DFT results

At the HSE06 level, the N_O defect near the Al<sub>2</sub>O<sub>3</sub>-on-Al<sub>0.25</sub>Ga<sub>0.75</sub>N(0001) interface (1.7 Å into amorphous Al<sub>2</sub>O<sub>3</sub> from interface 2 (N face, (000-1), of Al<sub>0.25</sub>Ga<sub>0.75</sub>N), site bonded to 3 Al) (remark: one site in one model; this method missed its lab check) shows an isotropic N-14 hyperfine coupling of the atom with the most spin (charge state 0) of 24.8 MHz.